Q: What does HSE06 on r2SCAN geometries give for an O atom (bonded to 1 In, 1 Ga and 2 Zn; 2.61 Å from the defect) at an O vacancy holding one H (charge -1; as H on metal; the missing O was bonded to 1 In, 2 Ga and 1 Zn; nearest metals Ga at 2.0 Å, Zn at 2.0 Å, Ga at 2.2 Å, In at 2.4 Å and Zn at 3.3 Å) in non-crystalline InGaZnO4 (remark: such values missed their lab check; a learned potential made the glass; it may ionize in a larger cell; metals trap two of the electrons, and in HSE06 such forms are almost never as stable as charge +1)?
A: The ¹⁷O NMR quadrupolar coupling parameter C_Q is 3.92 MHz.